Calculated properties

With HISS, we obtain for an O vacancy near the GeO₂/Ge(001) interface (model 2) (1.5 Å into the Ge from interface 1, total charge 0, reaction: Ge-Ge + H2O → Ge-OH + H-Ge) (remark: one path at one site in one model; not checked against measurements) a forward barrier height of 2.30 eV. Calculations on a Ge dangling bond with three Ge back-bonds in the near-interface region of Ge(001) covered by HfO₂ (0.7 Å into the Ge from interface 2, the lower (001) face of Ge against HfO2, total charge 0, reaction: Ge-H + H′2 → Ge-H′ + HH′) with r²SCAN+rVV10 (remark: one path at one site in one model; an end point may not be fully relaxed; more than one step, with one saddle converged; the path dips below its start; not checked against measurements) yield a forward barrier height of 1.18 eV. Calculations on a Si dangling bond (backed by three C) near the interface of Al2O3 on 4H-SiC(0001) (0.8 Å into the 4H-SiC from interface 1, the Si face, (0001), of 4H-SiC against Al2O3, total charge 0, reaction: Si• + NH3 → Si-NH2 + H) with r2SCAN (remark: one path at one site in one model; an end point may not be fully relaxed; more than one step, with one saddle converged; the path dips below its start; not checked against measurements) yield a forward barrier height of 0.61 eV. Calculations on a N3≡Ga• dangling bond near the Al₂SiO₅/GaN(0001) interface (0.9 Å into the GaN from interface 1, the Ga face, (0001), of GaN against Al2SiO5, total charge 0, reaction: Ga-H → bare Ga + H on a nearby anion) with r2SCAN (remark: one path at one site in one model; not checked against measurements) yield a forward barrier height of 2.05 eV. Calculations on an O vacancy near the interface of amorphous Al2O3 on amorphous SiO2 (5.2 Å into the amorphous Al2O3 from interface 1, total charge 0, reaction: among the atoms of the O vacancy + H2, a step that breaks Al-O, Al-H, Al-H, Al-O, Al-H and Al-O and forms Al-O, Al-O, Al-O and Al-H) with HISS (remark: one path at one site in one model; a more direct path may be much lower; not checked against measurements) yield a forward barrier height of 0.55 eV. With HSE06, we obtain for an As dangling bond backed by two Ga and one As, near the Al₂O₃/As-terminated GaAs(001) interface (1.6 Å into the GaAs from interface 2, the lower As-terminated (001) face of GaAs against Al2O3, total charge +1, reaction: As-H + H on an anion → bare As + H2) (remark: one path at one site in one model; the bonds that change differ from those named; an end point may not be fully relaxed; more than one step, with one saddle converged; not checked against measurements) a forward barrier height of 0.78 eV. Calculations on an N vacancy near the interface of pseudomorphic Al0.25Ga0.75N on GaN(0001) (1.6 Å into the GaN from interface 1, the Ga face, (0001), of GaN against Al0.25Ga0.75N, total charge +2, reaction: H in the N vacancy → the vacancy + H on a nearby anion) with r2SCAN (remark: one path at one site in one model; not checked against measurements) yield a forward barrier height of 2.28 eV, an energy of the transition state relative to the final state of 0.88 eV and a ΔE_rxn of 1.40 eV. With HSE06, we obtain for an N vacancy near the SiO₂/Al₀.₂₅Ga₀.₇₅N interface, polar faces of Al₀.₂₅Ga₀.₇₅N (5.9 Å into the Al0.25Ga0.75N from interface 2, the N face, (000-1), of Al0.25Ga0.75N against SiO2, total charge +2, reaction: H in the N vacancy → the vacancy + H on a nearby anion) (remark: one path at one site in one model; not checked against measurements) a forward barrier height of 2.39 eV. With HSE06, we obtain for a near-interfacial V_O center in the SiO₂ (amorphous)/β-Ga₂O₃(2̄01) stack (2.9 Å into the β-Ga2O3 from interface 1, total charge +1, reaction: H in the O vacancy → the vacancy + H on a nearby anion) (remark: one path at one site in one model; not checked against measurements) a forward barrier height of 2.14 eV, an energy of the transition state relative to the final state of 1.47 eV and a ΔE_rxn of 0.66 eV. Calculations on a Si dangling bond (backed by three Si, a centre of the Pb family) near the interface of SiO2 on Si(001) (model 3) (0.9 Å into the Si from interface 1, total charge 0, reaction: Si-F → bare Si + F in a nearby bond) with HISS (remark: one path at one site in one model; more than one step, with one saddle converged; a lower spin state wasn't relaxed; not checked against measurements) yield a forward barrier height of 3.21 eV and an energy of the transition state relative to the final state of 1.35 eV. With HISS, we obtain for As_2O≡Ga• near Al₂O₃ on cation-terminated In₀.₅Ga₀.₅As(001) (0.5 Å into the In0.5Ga0.5As from interface 2, the lower cation-terminated (001) face of In0.5Ga0.5As against Al2O3, total charge -1, reaction: Ga-H + H in a bond of the channel → bare Ga + H2) (remark: one path at one site in one model; the bonds that change differ from those named; not checked against measurements) a forward barrier height of 1.12 eV, an energy of the transition state relative to the final state of 0.73 eV and a ΔE_rxn of 0.39 eV. With r2SCAN, we obtain for a Ge dangling bond with three Ge back-bonds in the near-interface region of Ge(001) covered by SiO₂ (1.1 Å into the Ge from interface 2, total charge 0, reaction: Ge• + HF → Ge-F + H) (remark: one path at one site in one model; a route with other bond changes is lower; not checked against measurements) a forward barrier height of 2.18 eV and an energy of the transition state relative to the final state of 0.35 eV. With HSE06, we obtain for vacant O site near the boundary between HfO₂ and GaN(0001) (2.5 Å into the amorphous HfO2 from interface 1, the Ga face, (0001), of GaN against HfO2, total charge +1, reaction: H in the O vacancy → the vacancy + H on a nearby anion) (remark: one path at one site in one model; not checked against measurements) a forward barrier height of 2.39 eV, an energy of the transition state relative to the final state of 0.07 eV and a ΔE_rxn of 2.32 eV. Calculations on a Si dangling bond (backed by one Ge, one O and one Si) near the interface of HfO2/SiO2 on Si0.5Ge0.5(001) strained to Si (0.4 Å into the Si0.5Ge0.5 from interface 4, the lower (001) face of Si0.5Ge0.5 against SiO2, total charge 0, reaction: Si-H + H′2 → Si-H′ + HH′) with RPBE (remark: one path at one site in one model; the same calculation in HSE06 missed its lab check) yield a forward barrier height of 2.29 eV. With RPBE, we obtain for a Si dangling bond back-bonded to three O atoms near the interface of SiO₂ on Si₀.₇₅Ge₀.₂₅(001) strained to Si (3.6 Å into the amorphous SiO2 from interface 2, total charge 0, reaction: Si-H + NH3 → Si-NH2 + H2) (remark: one path at one site in one model; the reactants have a lower arrangement; not checked against measurements) a forward barrier height of 1.20 eV. With RPBE, we obtain for the oxygen vacancy (V_O) close to the interface of SnO(001) with amorphous Al₂O₃ (1.7 Å into the amorphous Al2O3 from interface 1, total charge 0, reaction: the O vacancy + H2 → 2 H on its cations) (remark: one path at one site in one model; not checked against measurements) a forward barrier height of 0.74 eV, an energy of the transition state relative to the final state of 1.36 eV and a ΔE_rxn of -0.62 eV. Calculations on a regular Si-O bond near the interface of Si₄O₅N₂ on Si(001) (1.4 Å into the amorphous Si4O5N2 from interface 1, total charge 0, reaction: among the atoms of Si-O + H2, a step that breaks H-H and forms Si-H and O-H) with r2SCAN (remark: one path at one site in one model; a more direct path may be much lower; not checked against measurements) yield a forward barrier height of 2.78 eV. With HSE06, we obtain for an O vacancy in the interfacial region of orthorhombic Hf₀.₅Zr₀.₅O₂(100) on amorphous Al₂O₃ (5.9 Å into the orthorhombic Hf0.5Zr0.5O2 from interface 1, total charge 0, reaction: among the atoms of the O vacancy + H2, a step that breaks Zr-H and Hf-H and forms Hf-H) (remark: one path at one site in one model; a more direct path may be much lower; the start was held apart, and is no minimum; a doubtful saddle; no saddle lies above both ends; not checked against measurements) a forward barrier height of 0.00 eV. With r²SCAN+rVV10, we obtain for a Ga dangling bond (backed by three N) near the interface of SiO2 on the polar faces of GaN (0.7 Å into the GaN from interface 1, the Ga face, (0001), of GaN against SiO2, total charge 0, reaction: Ga• + H2S → Ga-SH + H) (remark: one path at one site in one model; a route with other bond changes is lower; the released atom ends up bonded, not free; more than one step, with one saddle converged; not checked against measurements) a forward barrier height of 1.48 eV and an energy of the transition state relative to the final state of 0.83 eV. Calculations on an N vacancy near the Si₃N₄/Al₀.₂₅Ga₀.₇₅N interface, polar faces of Al₀.₂₅Ga₀.₇₅N (0.8 Å into the Al0.25Ga0.75N from interface 2, the N face, (000-1), of Al0.25Ga0.75N against Si3N4, total charge +2, reaction: H in the N vacancy → the vacancy + H on a nearby anion) with HISS (remark: one path at one site in one model; not checked against measurements) yield a forward barrier height of 2.17 eV, an energy of the transition state relative to the final state of 3.61 eV and a ΔE_rxn of -1.44 eV. Calculations on regular network Zn-O bond near the interface of a-InGaZn₄O₇ with an a-HfO₂ overlayer (1.9 Å into the amorphous InGaZn4O7 from interface 2, total charge 0, reaction: Zn-O + H2O → Zn-OH + H-O) with r2SCAN (remark: one path at one site in one model; the top is that of the reactants' approach, before the bond breaks; not checked against measurements) yield a forward barrier height of 0.84 eV and an energy of the transition state relative to the final state of 0.37 eV. Calculations on the near-interface indium dangling bond (backed by two phosphorus atoms and one oxygen atom) in a stack of Al₂O₃ on indium-terminated InP(001) (0.4 Å into the InP from interface 2, the lower cation-terminated (001) face of InP against Al2O3, total charge 0, reaction: In-H + H′2 → In-H′ + HH′) with HISS (remark: one path at one site in one model; not checked against measurements) yield a forward barrier height of 0.77 eV. With HSE06, we obtain for an interfacial Ge dangling bond (Si₂Ge back-bonds) at SiO₂ on unstrained Si₀.₅Ge₀.₅(001) (1.4 Å into the Si0.5Ge0.5 from interface 1, total charge +1, reaction: Ge-H + H on an anion → bare Ge + H2) (remark: one path at one site in one model; the reactants have a lower arrangement; this method missed its lab check) a forward barrier height of 0.14 eV and a ΔE_rxn of -0.25 eV. Calculations on a Si dangling bond with three Si back-bonds in the near-interface region of Si(001) covered by HfSiO₄ (0.6 Å into the Si from interface 1, the upper (001) face of Si against HfSiO4, total charge 0, reaction: Si-H → bare Si + H on a nearby anion) with RPBE (remark: one path at one site in one model; the same calculation in HSE06 missed its lab check) yield a forward barrier height of 1.74 eV.